GGA-PBEsol run on Mn2CoZn, (110) thin film, about 8 Å thick, with Mg for the outermost Zn finished: work function Φ = 3.63 eV
BEEF-vdW run on TaNbNi2Al4 in Cm, (010) surface, 7.5 Å film finished: work function Φ = 4.35 eV
r²SCAN run on NbCr2Se6, neutral niobium-on-chromium antisite in a sheet, 27-atom cell finished: work function Φ = 5.35 eV
WC run on YPt2Ga, (10-10) thin film, about 11 Å thick (on the ordered crystal's own axes), with Ni for the outermost Pt finished: work function Φ = 2.99 eV
GGA-PBEsol run on W3Mo in I4/mmm, (100) surface, 11.1 Å film finished: work function Φ = 4.77 eV
r²SCAN+D3(BJ)-ATM run on HfTaVC2 in R3m, (11-20) surface, 9.3 Å film finished: work function Φ = 3.29 eV
GGA-PBEsol run on CaIrGaAl (001) in C2/m, 14.2 Å film finished: work function Φ = 3.98 eV
HSE run on Co4Ni (010) in Immm, 5.2 Å film (remark: doubtful: the cells may be in different spin or electronic states, so their differences needn't come from the stated change) finished: work function Φ = 4.27 eV
GGA-PBEsol run on TaV2 in P63/mmc, (10-10) surface, 4.4 Å film finished: work function Φ = 4.26 eV
vdW-DF2 run on IrCoGe2 in P4/mmm, (110) surface, 6.2 Å film finished: work function Φ = 5.02 eV
HISS run on Co2Te2ClBr in Pmm2, atomically thin sheet, 2 layers (remark: doubtful: this k-mesh is coarse for a metal) finished: work function Φ = 7.15 eV
HSE run on BaIrGe (100) in P4/nmm, 6.3 Å film finished: work function Φ = 2.40 eV
GGA-PBEsol run on AuCu2Zn, (110) thin film, about 9 Å thick ({101} on the underlying tetragonal axes) finished: work function Φ = 4.96 eV
GGA-PBEsol run on Zr2AlN (11-20) in R-3m, 9.6 Å film finished: work function Φ = 3.24 eV
HSE run on Mg4PtPdGe2, (11-20) thin film, about 9 Å thick, with Hg for the outermost Mg finished: work function Φ = 4.41 eV
HSE12s run on SrZn2 (10-10) in P63/mmc, 15.0 Å film finished: work function Φ = 2.49 eV
DFT-LDA run on Nb2Te3 in C2/m, (100) surface, 18.6 Å film finished: work function Φ = 4.76 eV
GGA-PBEsol run on LiTaO3 in Cmcm, (010) surface, 11.3 Å film finished: work function Φ = 5.38 eV
DFT-LDA run on Nb4InC2Bi in P-6m2, (11-20) surface, 8.1 Å film finished: work function Φ = 3.90 eV
r²SCAN run on Pt6Cu5Sb, (001) film, about 12 Å thick (on the ordered crystal's own axes), with Ni for the outermost Cu (remark: doubtful) finished: work function Φ = 5.20 eV
HSE run on Sr2Pd2Ga in Immm, (100) surface, 8.6 Å film finished: work function Φ = 2.69 eV
BEEF-vdW run on Ta5Mo4Co, (110) thin film, about 9 Å thick, with Ru for the outermost Co (remark: doubtful) finished: work function Φ = 4.84 eV
r²SCAN+SOC run on LaBiTe (100) in Pnma, 8.0 Å film finished: work function Φ = 4.53 eV
HSE run on Y2Ni6B (111) in Fm-3m, 8.9 Å film finished: work function Φ = 3.59 eV
r²SCAN+SOC run on Mo2Rh2Pt5 (100) in C2/m, 4.1 Å film finished: work function Φ = 5.06 eV
HSE run on AsP, lead substitutional on arsenic in a sheet, 1 in 16 (remark: doubtful: a missing or small moment may come from starting with too little spin, or none) finished: work function Φ = 5.75 eV
mBEEF run on Mg2LaPt (010) in Cmcm, 15.5 Å film finished: work function Φ = 2.67 eV
HSE run on Mg2FeGa3 in Cmcm, (110) surface, 9.0 Å film finished: work function Φ = 3.78 eV
vdW-DF3-opt2 run on BaGa3 in P63/mmc, (10-11) surface, 14.5 Å film finished: work function Φ = 3.74 eV
r²SCAN run on Pd3AuSn6 in R-3m, (11-20) surface, 4.4 Å film finished: work function Φ = 4.40 eV
GGA-PBEsol run on TaRuO4 (100) in I41md, 10.2 Å film (remark: doubtful) finished: work function Φ = 5.60 eV
GGA-PBEsol run on Mo3Zn2N (001) in P4132, 5.0 Å film finished: work function Φ = 4.24 eV